DFT results

formula & space group & system & theory & remark & surface energy per unit area [J/m2] \\
\hline
In$_{8}$Al & I4/mmm & (100) surface, 10.1 Å film & HSE06 hybrid DFT & doubtful: it includes the strain energy of another functional's geometry & 0.41 \\
Cs2RbAsF6 & Fm-3m & (110) surface, 13.3 Å film & HISS+SOC & doubtful: it includes the strain energy of another functional's geometry & 0.04 \\